the (10-10) ZrCoC surface (P-62m, hexagonal) (15.4 Å film) was studied in r²SCAN, where its magnetic moment equals 0.36 μB/atom.
the (110) MnFeGa surface (I4mm, tetragonal) (3.7 Å film) was studied in HSE (remark: doubtful: it includes the strain energy of another functional's geometry), where its surface energy equals 0.29 J/m2.